Simulation summary

Formula  Space group  System  Method  Remark  Result
IrCo2  P-3m1  +2.4% biaxial strain in the (0001) plane, other dimensions held  MACE-MPA-0 (machine-learned potential)  -  E_strain 27.07 meV/atom; mean in-plane stress (negative in compression) 13.51 GPa
Cd7HgS7Se  R3m, rhombohedral  +2% uniaxial strain along [0001], other dimensions held  PET-OMAD-S (machine-learned potential)  -  E_strain 2.870 meV/atom; uniaxial tensile stress (negative in compression) 1.811 GPa
In6AlSb7  R3m, rhombohedral  -1% uniaxial strain along [0001]  DFT-r2SCAN  -  E_strain 0.849 meV/atom; uniaxial tensile stress (negative in compression) -0.771 GPa
CoNi5  C2/m, monoclinic  +2% biaxial strain in the (001) plane, other dimensions held  MEAM (force field)  -  E_strain 12.02 meV/atom; mean in-plane stress (negative in compression) 8.271 GPa
SnS2  R-3m  +1.5% biaxial strain in the (10-10) plane  PET-MAD-S 1.6+D3(BJ) (machine-learned potential)  -  E_strain 2.552 meV/atom; mean in-plane stress (negative in compression) 1.135 GPa
tetragonal CaTiO3 perovskite  -  -0.75% uniaxial strain along [001]  rigid-ion Morse (force field)  -  E_strain 0.451 meV/atom; uniaxial tensile stress (negative in compression) -1.728 GPa
Pt2Mo-type VNi2  Immm, orthorhombic  +2.4% biaxial strain in the (001) plane  MEAM (force field)  doubtful: it relaxed to a cell whose proportions differ from the given one's by over 8%  E_strain 15.60 meV/atom; mean in-plane stress (negative in compression) 8.284 GPa
CH4N2Se  P-421m  +3% biaxial strain in the (001) plane, other dimensions held  MACE-MPA-0+D3(BJ) (machine-learned potential)  -  E_strain 1.537 meV/atom; mean in-plane stress (negative in compression) 0.483 GPa
chalcopyrite CdSnP2  -  -3% biaxial strain in the (001) plane  DFT-r2SCAN  -  E_strain 13.23 meV/atom; mean in-plane stress (negative in compression) -2.790 GPa
Ni6SiGe  P4/mmm  +2% uniaxial strain along [100]  DFT-r2SCAN  -  E_strain 2.984 meV/atom; uniaxial tensile stress (negative in compression) 4.597 GPa
Zn4Hg3Se3Te4  R3m  -2% biaxial strain in the (0001) plane  SG4  -  E_strain 6.000 meV/atom; mean in-plane stress (negative in compression) -1.672 GPa
ferroelectric orthorhombic HfO2  -  -2.25% uniaxial strain along [001], other dimensions held  DFT-PBEsol  doubtful: two programs disagree under PBEsol  E_strain 6.732 meV/atom
K4Ta3NbO12  Im-3m  +2% biaxial strain in the (111) plane  DFT-PBEsol  -  E_strain 10.68 meV/atom; mean in-plane stress (negative in compression) 6.790 GPa
TiCo6Al6  Immm, orthorhombic  -1% biaxial strain in the (001) plane  SevenNet-l3i5 (machine-learned potential)  -  E_strain 2.319 meV/atom; mean in-plane stress (negative in compression) -2.954 GPa
SiC  P3m1, trigonal  +2% biaxial strain in the (11-20) plane  MACE-MPA-0 (machine-learned potential)  -  E_strain 13.48 meV/atom; mean in-plane stress (negative in compression) 9.954 GPa
MoPd4Ag  Pmmm, orthorhombic  +2.4% biaxial strain in the (010) plane  PET-OMAD-S (machine-learned potential)  -  E_strain 11.14 meV/atom; mean in-plane stress (negative in compression) 4.642 GPa
ZnTe  P6_422, hexagonal  -1.2% biaxial strain in the (11-20) plane  Stillinger-Weber (force field)  doubtful: it relaxed to a cell whose proportions differ from the given one's by over 8%  E_strain 1.680 meV/atom; mean in-plane stress (negative in compression) -0.898 GPa
BiSb3SeTe5  -  sheet, +2% uniaxial strain in its plane, at right angles to a shortest lattice vector  MACE-MPA-0 (machine-learned potential)  -  E_strain 1.627 meV/atom; uniaxial stress (tension positive) 0.810 N/m
RuO4  C2/c, monoclinic  +1.5% uniaxial strain along [100], other dimensions held  MACE-MPA-0+D3(BJ) (machine-learned potential)  -  E_strain 0.460 meV/atom; uniaxial tensile stress (negative in compression) 0.590 GPa
MoGe2  P6222  +0.75% biaxial strain in the (0001) plane  r2SCAN+D3(BJ)-ATM  -  E_strain 1.687 meV/atom; mean in-plane stress (negative in compression) 2.366 GPa
Ru2Ge3  R-3c, rhombohedral  -0.5% biaxial strain in the (10-10) plane  DFT-r2SCAN  -  E_strain 0.818 meV/atom; mean in-plane stress (negative in compression) -1.315 GPa
La2Au4Zn2AlGa  C222  +5.4% shear strain between [100] and [010]  MACE-MPA-0 (machine-learned potential)  -  E_strain 5.075 meV/atom; σ_shear 1.415 GPa
Hf2Ge  I4/mcm, tetragonal  +3% uniaxial strain along [110]  DFT-HSE06  doubtful  E_strain 11.03 meV/atom
AlB2-type CrB2  P6/mmm  -1% biaxial strain in the (0001) plane  MACE-MPA-0 (machine-learned potential)  -  E_strain 3.193 meV/atom; mean in-plane stress (negative in compression) -6.886 GPa